DFT results

Q: What does DFT-HSE06 give for rhombohedral MgAl$_2$As$_2$ in No. 166?
A: The calculated E$_{gap}$ is 0.2 eV.

Q: What does DFT-HSE06 give for orthorhombic B$_2$P$_2$O$_7$F$_2$ in No. 18?
A: The calculated smallest direct band-gap energy E$_g$,dir is 7.99 eV.